Computed values

HSE06 gives the (11-20) surface of Zn2AsBr [R3m] (10.1 Å film) a calculated bandgap of 1.68 eV.

r2SCAN predicts that Na3AgC2O6 [P-6m2] has an average volume per atom of 12.1 A^3/atom.

PBEsol gives orthorhombic lanthanum gallium oxide(001) surface [Pnma] (8.3 Å thin film) a γ_surf of 1.18 J m⁻².

PBEsol predicts that chlorine on the tellurium site (Cl(Te)) (site 2 of 3) in a sheet of Bi2Sb2Se3Te3 (sublattice concentration 1/6) (remark: doubtful) has a total spin moment ms of the cell of 0.314 μB and a maximum site-projected spin moment of 0.025 μB.

PBE predicts that a nanosheet of InBiSb4Se6Te3 (remark: doubtful) has an ionisation energy of 5.18 eV.

PBE+D3(BJ) predicts that a nanosheet of 2H-WSSe (1-layer-thick film) (remark: doubtful) has an electron affinity of 3.24 eV.

PBEsol predicts that PbNbO3 [Pm-3m] has a density of states N(E) averaged over approximately EF ± 0.4 eV of 0.367 states/eV per atom.

PBEsol+SOC predicts that a (111) surface slab of aluminium (approximately 9 Å thick) has a work function of 4.11 eV.

LDA gives Se2S [P1] an average volume per atom of 22.0 A^3/atom.

MACE-MPA-0+D3(BJ) (machine-learned potential) predicts that InScO3 [P63/mmc] has a ΔHf of -2.73 eV atom⁻¹.

r2SCAN gives ScAl2Ga3As6 [P31m] an electron band mass of 0.10 m_e.

PBEsol predicts that AgBiSeS [P2/m] has an average volume per atom of 22.6 A^3/atom.

PBEsol predicts that B2 iron monoaluminide(110) surface (10.1 Å thin film) has a magnetization M of 0.62 Bohr magnetons per atom.

HSE06@PBE gives Na2ZnGeO4(010) surface [C2221] (7.7 Å thin film) a calculated direct band gap of 3.926 eV.

r2SCAN predicts that a neutral Ni vacancy in Na2NiO2 [Immm] (35-atom cell) has a total spin moment ms of the cell of 2 μB and a maximum site-projected spin moment of 0.466 μB.

optB86b-vdW gives nitrogen on the oxygen site (N(O)) (site 2 of 3) in tungstia [P21/c] (8.33% N doping) a total spin moment ms of the cell of 0.998 μB and a maximum site-projected spin moment of 0.475 μB.

RPBE gives TiBrCl [P4/nmm] a maximum site-projected spin moment of 1.685 μB.

PBE gives PdNi [R-3m] a density of states N(E) averaged over approximately EF ± 0.2 eV of 1.639 states/eV per atom, a ⟨vF⟩ of 2.797 10⁵ m/s, a spin polarization near the Fermi level of -79.24 % and a maximum site-projected spin moment of 0.873 μB.

PET-MAD-S 1.6 (machine-learned potential) gives Ge substituting for P (site 4 of 5) in In3Al2P5 [Cm] (1 in 15) an energy of substitution of 1.94 eV.

PET-OMat-S (machine-learned potential) predicts that double perovskite K2NaAlH6 has an average volume per atom of 13.4 A^3/atom.

r2SCAN predicts that GaAl2Bi3 [Imm2] has a calculated bandgap of 0.00 eV.

LDA gives YScSi3N4O3 [Cmm2] an electron band mass of 1.16 m_e.

r2SCAN gives copper on the zinc site (Cu(Zn)) (site 2 of 2) in MgCd3Zn2O6 [P3m1] (16.7% Cu doping) a cell parameter a of 3.418 Å, a cell length c of 16.67 Å, an average nearest-neighbor distance at the 4-coordinate dopant site of 2.017 Å and a change in average atomic volume of -0.181 %.

PBE gives Li4SrP2(10-10) surface [R-3m] (6.1 Å thin film) an ionisation energy of 2.96 eV.

PBEsol gives zirconium on the niobium site (Zr(Nb)) in Li2BiNbO6 [R-3] (sublattice concentration 1/4) (remark: doubtful: the moment doesn't fit the electron count, so bands are partly filled on this k-mesh) a total spin moment ms of the cell of 0.807 μB and a maximum site-projected spin moment of 0.048 μB.

r2SCAN predicts that Au5Sn [R32] (remark: doubtful) has a density of states N(E) averaged over approximately EF ± 0.4 eV of 0.246 states/eV per atom.

PBEsol predicts that NiPt(10-10) surface [R-3m] (4.6 Å thin film) has a density of states N(E) averaged over approximately EF ± 0.2 eV of 1.796 states/eV per atom, a spin polarization near the Fermi level of -56.06 % and a maximum site-projected spin moment of 0.886 μB.

LAK gives Pd2Pt2GeSi3 [Pm] (remark: doubtful: it includes the strain energy of another functional's geometry) a ΔHf of -0.42 eV atom⁻¹.

PBEsol gives a neutral hydrogen interstitial (H(i)) in WC-type niobium(III) nitride [P-6m2] (supercell size: 36 atoms) a largest displacement magnitude among host-lattice atoms of 0.058 Å.

r2SCAN gives A15 Mo3Al [Pm-3n] a density of states N(E) averaged over approximately EF ± 0.4 eV of 0.403 states/eV per atom.

LDA gives beta-caesium chloride(110) surface (7.3 Å thin film) (remark: doubtful: it includes the strain energy of another functional's geometry) a γ_surf of 0.27 J m⁻².

Experimentally, In0.8Ga0.2Sb (alloy, F-43m) has a band gap of 0.23 eV (polycrystal, 300 K, electrical and optical). r2SCAN+D3(BJ)-ATM gives ordered In0.8Ga0.2Sb [I-4m2] a calculated bandgap of 0.00 eV.